crystal & space group & system & method & remark & surface energy per unit area [J/m2] \\
\hline
Zr2Co2Cu & P4/mbm, tetragonal & (1 0 1) surface, 12.2 Å film & HSE06 & doubtful: it includes the strain energy of another functional's geometry & 1.82 \\